Calculated properties

We ran unimolecular rate theory on PBE0-D3(BJ) on gaseous Sc(Me-amd)3 (10 Pa in 100 Pa of N2, Me-amd: N,N'-dimethylacetamidinate) (remark: the same calculation in ωB97M-V missed its lab check on main-group rates) and found that its log10 of an upper bound on the total one-step unimolecular decomposition rate in s⁻¹ (100 °C) is -18.9, its log10 of an upper bound on the total one-step unimolecular decomposition rate in s⁻¹ (200 °C) is -10.9, its log10 of an upper bound on the total one-step unimolecular decomposition rate in s⁻¹ (300 °C) is -5.7 and its log10 of an upper bound on the total one-step unimolecular decomposition rate in s⁻¹ (400 °C) is -2.0.

When gaseous BH2N(C(CH3)(NCH3))(CH3) (10 Pa mixed with 100 Pa of N<sub>2</sub>) is calculated with unimolecular rate theory on PBE0-D3(BJ) (remark: the same calculation in ωB97M-V missed its lab check on main-group rates; faster routes may be missing), the log10 of an upper bound on the total one-step unimolecular decomposition rate in s⁻¹ (100 °C) is -22.5, the log10 of an upper bound on the total one-step unimolecular decomposition rate in s⁻¹ (200 °C) is -13.8, the log10 of an upper bound on the total one-step unimolecular decomposition rate in s⁻¹ (300 °C) is -8.2 and the log10 of an upper bound on the total one-step unimolecular decomposition rate in s⁻¹ (400 °C) is -4.2.

We ran unimolecular rate theory on ωB97M-V//PBE0-D3(BJ) on gaseous Ru(Me-amd)2(CO)2 (10 Pa in 100 Pa of N2, Me-amd: N,N'-dimethylacetamidinate) (remark: this method missed its lab check on main-group rates) and found that its log10 of an upper bound on the total one-step unimolecular decomposition rate in s⁻¹ (100 °C) is -4.3, its log10 of an upper bound on the total one-step unimolecular decomposition rate in s⁻¹ (200 °C) is 0.5, its log10 of an upper bound on the total one-step unimolecular decomposition rate in s⁻¹ (300 °C) is 3.6 and its log10 of an upper bound on the total one-step unimolecular decomposition rate in s⁻¹ (400 °C) is 5.7.

When gaseous Al(acac)Cl2 (10 Pa in 100 Pa of N2, acac: acetylacetonate) is calculated with unimolecular rate theory on CCSD(T)//PBE0-D3(BJ) (remark: the same calculation in ωB97M-V missed its lab check on main-group rates; faster routes may be missing), the log10 of an upper bound on the total one-step unimolecular decomposition rate in s⁻¹ (100 °C) is -29.0 and the log10 of an upper bound on the total one-step unimolecular decomposition rate in s⁻¹ (200 °C) is -18.4.